Crystal; System; Theory; Remark; min(apc, bpc, cpc) [Å]; Pseudocubic lattice parameter bpc, with apc ≤ bpc ≤ cpc [Å]; Longest pseudocubic lattice parameter [Å]
niobium and nitrogen co-doped monoclinic Hf₀.₅Zr₀.₅O₂ (P21/c) with cation-site and anion-site dopant fractions of 6.25% and 3.12% respectively; stress-free, one quasi-random Hf15Zr15Nb2O62N2 cell; PBEsol; not checked against measurements; 5.106; 5.179; 5.289
P21/c Hf₀.₅Zr₀.₅O₂ with 3.12% of the cations replaced by Sr, charge-balanced by O vacancies at 1.56% site concentration; clamped to the polar phase's (111) plane at -1% biaxial strain, in its own lowest orientation, one quasi-random Zr16Hf15SrO63 cell; r2SCAN+rVV10; "not checked against measurements; the monoclinic phase is strongly distorted"; 5.072; 5.162; 5.369
tetragonal (P42/nmc) Hf0.5Zr0.5O2 with Zn on 3.12% of the cation sites and compensating vacancies on 1.56% of the O sites; stress-free, one quasi-random Zr16Hf15ZnO63 cell; r2SCAN; not checked against measurements; 5.082; 5.082; 5.207
P21/c Hf₀.₅Zr₀.₅O₂ with 6.25% of the cations replaced by Gd, charge-balanced by O vacancies at 1.56% site concentration; clamped to the polar phase's (001) plane at +1% biaxial strain, in its own lowest orientation, one quasi-random Hf15Zr15Gd2O63 cell; PBEsol; not checked against measurements; 5.103; 5.267; 5.312
monoclinic (P21/c) HfO2 with Gd on 6.25% of the cation sites and compensating vacancies on 1.56% of the O sites; clamped to the polar phase's (001) plane at 0% biaxial strain, in its own lowest orientation, one quasi-random Hf30Gd2O63 cell; PBEsol; not checked against measurements; 5.036; 5.247; 5.294
antipolar Pbca-Hf₀.₅Zr₀.₅O₂ with 6.25% of the host cations replaced by scandium and 1.56% of the oxygen sites left vacant to compensate; clamped to the polar phase's (111) plane at 0% biaxial strain, in its own lowest orientation, one quasi-random Hf15Zr15Sc2O63 cell; r2SCAN+rVV10; not checked against measurements; 5.017; 5.085; 5.231
tetragonal-phase ZrO₂ with space group P42/nmc; clamped to the polar phase's (001) plane at -2% biaxial strain, in its own lowest orientation; r2SCAN; not checked against measurements; 4.970; 5.133; 5.180
Ba-doped tetragonal (P42/nmc) ZrO₂ with Ba on 3.12% of cation sites and compensating vacancies on 1.56% of O sites; clamped to the polar phase's (111) plane at +2% biaxial strain, in its own lowest orientation, one quasi-random Zr31BaO63 cell; LDA; "not checked against measurements; the tetragonal cell is distorted, and is tetragonal only on average"; 5.087; 5.106; 5.164
Hf₀.₅Zr₀.₅O₂ (polar orthorhombic Pca2₁) doped with Ca on 3.12% of the cation sublattice and charge-balanced by vacancies on 1.56% of O sites; clamped to the polar phase's (001) plane at -1% biaxial strain, in its own lowest orientation, one quasi-random Zr16Hf15CaO63 cell; r2SCAN+rVV10; not checked against measurements; 4.994; 5.117; 5.200
antipolar orthorhombic (Pbca) HfO2 with Al on 6.25% of the cation sites and compensating vacancies on 1.56% of the O sites; clamped to the polar phase's (111) plane at 0% biaxial strain, in its own lowest orientation, one quasi-random Hf30Al2O63 cell; PBEsol; not checked against measurements; 4.984; 5.020; 5.196
Ge-substituted Pbca HfO₂ (antipolar orthorhombic), Ge/(all cations) = 18.8%; stress-free, one quasi-random Hf26Ge6O64 cell; LDA; not checked against measurements; 4.915; 4.978; 5.124
P21/c ZrO₂ with 3.12% of the cations replaced by Mg, charge-balanced by O vacancies at 1.56% site concentration; clamped to the polar phase's (111) plane at +2% biaxial strain, in its own lowest orientation, one quasi-random Zr31MgO63 cell; r2SCAN+rVV10; not checked against measurements; 4.978; 5.136; 5.330
tetragonal P42/nmc Hf₀.₅Zr₀.₅O₂ with Ge substituting 6.25% of the cations; clamped to the polar phase's (111) plane at +3% biaxial strain, in its own lowest orientation, one quasi-random Hf15Zr15Ge2O64 cell; PBEsol; "not checked against measurements; the tetragonal cell is distorted, and is tetragonal only on average"; 5.072; 5.133; 5.239
Gd-doped tetragonal (P42/nmc) ZrO₂ with Gd on 6.25% of cation sites and compensating vacancies on 1.56% of O sites; clamped to the polar phase's (111) plane at -3% biaxial strain, in its own lowest orientation, one quasi-random Zr30Gd2O63 cell; r2SCAN; "not checked against measurements; the tetragonal cell is distorted, and is tetragonal only on average"; 5.136; 5.167; 5.325
ZrO₂:La,Ga (antipolar Pbca, La = 3.12% of cations, Ga = 3.12% of cations, compensating V_O = 1.56% of O sites); stress-free, one quasi-random Zr30LaGaO63 cell; r2SCAN; not checked against measurements; 5.049; 5.110; 5.268
Sm-doped tetragonal (P42/nmc) HfO₂ with Sm on 12.5% of cation sites and compensating vacancies on 3.12% of O sites; stress-free, one quasi-random Hf28Sm4O62 cell; r2SCAN+rVV10; "not checked against measurements; the tetragonal cell is distorted, and is tetragonal only on average; nearer to cubic than to tetragonal"; 5.115; 5.134; 5.134
tetragonal P42/nmc HfO₂ with Ce substituting 6.25% of the cations; clamped to the polar phase's (001) plane at 0% biaxial strain, in its own lowest orientation, one quasi-random Hf30Ce2O64 cell; r2SCAN+rVV10; not checked against measurements; 5.046; 5.071; 5.252
ZrO₂ (polar orthorhombic Pca2₁) doped with Y on 6.25% of the cation sublattice and charge-balanced by vacancies on 1.56% of O sites; clamped to the polar phase's (111) plane at -2% biaxial strain, in its own lowest orientation, one quasi-random Zr30Y2O63 cell; PBEsol; not checked against measurements; 5.042; 5.072; 5.216
antipolar Pbca-Hf₀.₅Zr₀.₅O₂ with 12.5% of the host cations replaced by erbium and 3.12% of the oxygen sites left vacant to compensate; stress-free, one quasi-random Hf14Zr14Er4O62 cell; LDA; not checked against measurements; 5.015; 5.072; 5.199
P21/c HfO₂ with 3.12% of the cations replaced by Mn, charge-balanced by O vacancies at 1.56% site concentration; stress-free, one quasi-random Hf31MnO63 cell; r2SCAN+rVV10; not checked against measurements; 5.096; 5.177; 5.266
ZrO₂, tetragonal, S.G. P42/nmc, cation sites 12.5% Y and 6.25% W; stress-free, one quasi-random Zr26Y4W2O64 cell; r2SCAN+rVV10; "not checked against measurements; the tetragonal cell is distorted, and is tetragonal only on average"; 5.107; 5.131; 5.228
antipolar orthorhombic (Pbca) HfO2 with Y on 12.5% of the cation sites and compensating vacancies on 3.12% of the O sites, with the dopants filling adjacent cation planes in turn, normal to the polar phase's a axis; stress-free, Hf28Y4O62 cell; r2SCAN; -; 5.067; 5.107; 5.245
tetragonal (P42/nmc) Hf0.5Zr0.5O2 with Y on 6.25% of the cation sites, Gd on 6.25% of the cation sites and compensating vacancies on 3.12% of the O sites; stress-free, one quasi-random Hf14Zr14Y2Gd2O62 cell; PBEsol; "not checked against measurements; the tetragonal cell is distorted, and is tetragonal only on average; nearer to cubic than to tetragonal"; 5.111; 5.120; 5.123
3.12 cat.% Y + 3.12 cat.% Sc co-doped tetragonal HfO₂ (P42/nmc) with compensating O vacancies on 1.56% of O sites; stress-free, one quasi-random Hf30YScO63 cell; HSE06; "not checked against measurements; the tetragonal cell is distorted, and is tetragonal only on average"; 5.075; 5.102; 5.201
polar orthorhombic (Pca21) ZrO2 with Sc on 6.25% of the cation sites and compensating vacancies on 1.56% of the O sites; clamped to the polar phase's (001) plane at +1% biaxial strain, in its own lowest orientation, one quasi-random Zr30Sc2O63 cell; PBEsol; not checked against measurements; 5.024; 5.100; 5.299
HfO₂, tetragonal, S.G. P42/nmc, cation sites 6.25% La and 6.25% Ta; stress-free, one quasi-random Hf28La2Ta2O64 cell; r2SCAN+rVV10; "not checked against measurements; the tetragonal cell is distorted, and is tetragonal only on average"; 5.100; 5.108; 5.193
antipolar orthorhombic (Pbca) ZrO2 with Al on 6.25% of the cation sites, Ce on 3.12% of the cation sites and compensating vacancies on 1.56% of the O sites; stress-free, one quasi-random Zr29Al2CeO63 cell; LDA; not checked against measurements; 4.991; 5.033; 5.183
P21/c ZrO₂ with 3.12% of the cations replaced by Mg, charge-balanced by O vacancies at 1.56% site concentration; stress-free, one quasi-random Zr31MgO63 cell; HSE06; not checked against measurements; 5.153; 5.186; 5.320
P21/c HfO₂ with 6.25% of the cations replaced by Sc, charge-balanced by O vacancies at 1.56% site concentration; clamped to the polar phase's (111) plane at -1% biaxial strain, in its own lowest orientation, one quasi-random Hf30Sc2O63 cell; LDA; "not checked against measurements; the monoclinic phase is strongly distorted"; 4.996; 5.106; 5.293
antipolar orthorhombic (Pbca) Hf0.5Zr0.5O2 with Ba on 6.25% of the cation sites and compensating vacancies on 3.12% of the O sites; stress-free, one quasi-random Hf15Zr15Ba2O62 cell; LDA; not checked against measurements; 4.962; 5.075; 5.237
tetragonal (P42/nmc) Hf0.5Zr0.5O2 with Nd on 12.5% of the cation sites and compensating vacancies on 3.12% of the O sites; stress-free, one quasi-random Hf14Zr14Nd4O62 cell; r2SCAN; not checked against measurements; 5.145; 5.148; 5.196
ZrO₂ (polar orthorhombic Pca2₁) doped with Ca on 3.12% of the cation sublattice and charge-balanced by vacancies on 1.56% of O sites; clamped to the polar phase's (111) plane at +3% biaxial strain, in its own lowest orientation, one quasi-random Zr31CaO63 cell; r2SCAN; not checked against measurements; 5.141; 5.156; 5.352